DFT results

Crystal; Case; Method; Remark; Strontium-87 hyperfine tensor eigenvalue closest to zero [MHz]; Intermediate-magnitude principal value of the ⁸⁷Sr hyperfine tensor [MHz]; ⁸⁷Sr A-tensor principal value A_3 (ordered by increasing magnitude) [MHz]
monoclinic hafnium(IV) oxide; complex of a substitutional Nb impurity at the Hf site and a substitutional Sr impurity at the Hf site, charge 0, spin 1/2, about C1 symmetry, nucleus: Sr with 7 O at 2.33 to 2.47 Å, part of the defect, 2.37 Å from the atom with the most spin; HSE06; "this charge is never the stable one; the isotropic part lacks core polarization"; -11.2; -11.2; -27.4